Simulation summary

* Na<sub>2</sub>CsNbO<sub>4</sub> in I-42m, (001) in-plane biaxial strain of -1%: BLYP+D3(BJ) strain energy 1.111 meV/atom, direction-averaged in-plane stress σ<sub>ip</sub> (positive for tension) -1.018 GPa
* BaPd2As2 in P4/mmm: HSE06 atomic volume 22 Å³/atom
* ordered ZnS<sub>0.625</sub>Te<sub>0.375</sub> in P3m1: PBEsol enthalpy of formation -0.6 eV/atom
* SnPb<sub>3</sub>O<sub>4</sub> in I4mm: DD-RSH-CAM calculated energy gap 2.3 eV
* NbIrPb in F-43m: LDA enthalpy of formation -0.2 eV/atom
* MgAgAl in Cmcm: r2SCAN room-temperature resistivity 13 μΩ cm
* MgAl2GeN4 in I-42m: PBEsol K<sub>0</sub> 181 GPa
* VCoGe in P63/mmc, -0.8% biaxial strain in the (0001) plane: PET-OMAD-S (machine-learned potential) atomic volume 12 Å³/atom
* ordered Ta<sub>0.5</sub>Nb<sub>0.5</sub>W in C2/m, lattice parameters set to TaW<sub>2</sub>Mo values: LDA electronic DOS in a window of about ±0.2 eV centered on the Fermi energy 0.690 states/eV per atom, average band velocity magnitude at E<sub>F</sub> 6.666 10⁵ m/s
* ordered YTiGe<sub>0.5</sub>Si<sub>0.5</sub> in P4mm: PET-OMat-S (machine-learned potential) atomic volume 21 Å³/atom
* MnWV<sub>4</sub> in F-43m: WC electronic DOS in a window of about ±0.2 eV centered on the Fermi energy 0.868 states/eV per atom, spin polarisation near the Fermi level 62.77 %, maximum local spin moment 2.808 μ_B
* Mo<sub>4</sub>N<sub>3</sub> in I4/mmm: GAM electronic DOS in a window of about ±0.2 eV centered on the Fermi energy 0.960 states/eV per atom